Ca(SH)I in P63mc was studied in r²SCAN+rVV10 shifted to the HSE06 gap, where its threshold energy for direct absorption of 1 per micrometer equals 5.29 eV, its calculated absorption threshold measured from the band-gap energy equals 0.53 eV, its threshold energy for direct absorption of 10 per micrometer equals 5.49 eV, its absorption coefficient at 589 nm from direct transitions equals 0.00 per μm and its theoretical maximum power conversion efficiency of a 0.5 μm thick solar cell from direct absorption equals 0.0 %.
monoclinic Sr$_2$PuCl$_8$ in C2/m was studied in r²SCAN+U, where its Pu local moment equals 3.83 μ_B.
Within r2SCAN, orthorhombic Zr$_4$MnN$_2$ in Cmcm is found to have a ρλ along the worst axis of 55.0 ×10⁻¹⁶ Ω m².
orthorhombic La$_3$Au$_2$Zn in Cmmm was studied in r2SCAN, where its shortest La–Au bond length equals 3.15 Å and its shortest La–Zn bond length equals 3.25 Å.
Within HSE06, trigonal RbHoMgBr$_6$ in P$\bar{3}$1c (remark: 4f levels left out) is found to have a calculated direct gap E$_g$^dir of 5.69 eV.
Within r²SCAN+rVV10 shifted to the HSE06 gap, triclinic C$_2$H$_9$ClFeN$_3$O$_3$S in P$\bar{1}$ is found to have a refractive index at 589 nm in a direction 35° from the a axis of 1.79, a n(589 nm) at 19° from c of 2.42 and a 589 nm refractive index along an indicatrix axis inclined at 14° to b of 2.51.
trigonal Ba$_3$Pt$_2$Ag$_2$Zn$_4$ in P$\bar{3}$m1 was studied in r2SCAN, where its Ba 5d partial density of states at the Fermi level per eV per Ba atom equals 0.44, its Pt 5d partial density of states at the Fermi level per eV per Pt atom equals 0.12, its Ag 4d partial density of states at the Fermi level per eV per Ag atom equals 0.022 and its Zn 3d partial density of states at the Fermi level per eV per Zn atom equals 0.004.
tetragonal Sr$_2$Pt$_4$InSb$_3$ in P$\bar{4}$m2 was studied in r2SCAN, where its ρλ along the worst axis equals 24.8 ×10⁻¹⁶ Ω m².
triclinic PdSe$_2$I$_6$ in P$\bar{1}$ was studied in r²SCAN+rVV10, where its shortest Pd–Se bond length equals 2.46 Å, its shortest Se–I bond length equals 2.56 Å and its shortest Pd–I bond length equals 2.63 Å.
orthorhombic Ba$_2$PdO$_3$ in Immm was studied in r2SCAN, where its E(VB) − E(VB−1) equals 0.24 eV.
Within r2SCAN, SrCaMg4 in F-43m is found to have an E$_f$ of -0.11 eV per atom.
Sc2HfRu3Ge3 in Amm2 was studied in r2SCAN, where its E$_f$ equals -0.84 eV per atom.
Within r²SCAN+U, orthorhombic CaMn$_2$O$_4$ in Cmcm is found to have an electron DOS effective mass of 0.88 mₑ, a N$_c$ at room temperature of 2.1e+19 per cm³, a separation between the lowest conduction band and the next one of the same spin of 0.10 eV, a valence-band hole effective mass of 1.0 mₑ, a hole density-of-states effective mass of 5.0 mₑ and a valence band effective density of states N$_v$ at room temperature of 2.8e+20 per cm³.
monoclinic AgPdO$_2$ in P2/m was studied in r2SCAN, where its electron m* (∥ b) equals 0.42 mₑ, its electron effective mass at 12° from [101] equals 0.59 mₑ and its electron effective mass at 10° from [10$\bar{1}$] equals 3.4 mₑ.
rhombohedral VGa$_{12}$Al$_6$ in R$\bar{3}$ was studied in r2SCAN, where its real part of the dielectric function at 633 nm equals -17 and its ε″(633 nm) equals 45.
rhombohedral CaLaMg$_2$Au$_4$ in R$\bar{3}$m was studied in r2SCAN, where its real part of the dielectric function at 633 nm equals -8.3 and its ε″(633 nm) equals 11.